Simulation summary

Formula	Space group	Case	Theory	Remark	Result
C15 TiCr2	-	+1% [111] uniaxial strain, lateral dimensions fixed	EV93	-	theoretical band gap 0.00 eV
Hg3SSe2	P3m1	with the lattice vectors of Cd3SSe2	MACE-MPA-0 (machine-learned potential)	without LO-TO splitting	highest zone-center phonon frequency 250 cm⁻¹